Simulation summary

- ZnIn2Cl8 (C2/m): r2SCAN+rVV10 theoretical Eg^dir 3.47 eV
- BaIrZn3 (Pm-3m): r2SCAN meta-GGA average atomic basin volume of barium from Bader analysis 27.8 Å^3, average atomic basin volume of iridium from Bader analysis 26.7 Å^3, average atomic basin volume of zinc from Bader analysis 20.3 Å^3
- HgAl2Se3 (C2/m): r2SCAN+rVV10 Hg 5d electron count per atom (filled states) 9.9, centroid of the occupied Hg 5d PDOS (E_VBM = 0) -6.42 eV, Al 3p electron count per atom (filled states) 1.7, Se 4p electron count per atom (filled states) 4.6, centroid of the occupied Se 4p PDOS (E_VBM = 0) -3.11 eV
- WPd2Ag (P4/mmm): r2SCAN meta-GGA reflectance at a wavelength of 450 nm 53 %, reflectance at a wavelength of 550 nm 54 %, reflectance at a wavelength of 633 nm 61 %, reflectance at a wavelength of 650 nm 62 %
- Sr2RhAu3Ge4 (P-4m2): r2SCAN meta-GGA N(EF) 0.46 per eV per atom
- Ta4GeC2P (P-6m2): r2SCAN meta-GGA average volume per atom 14 A^3/atom
- CrTe3 (P21/c): r2SCAN+rVV10 modulus of rigidity 15.5 GPa, tensile modulus 39.2 GPa, ν 0.27, ρ 6.18 g/cm3, bulk modulus (K) 24.6 GPa, universal anisotropic index 3.1
- Mg2TiIr2 (Cmmm): r2SCAN meta-GGA σ_abs/V for a small spherical nanoparticle in water at λ = 400–700 nm 14 μm²/μm³, σ_abs/V for a small spherical nanoparticle in water at λ = 700–1350 nm 3.1 μm²/μm³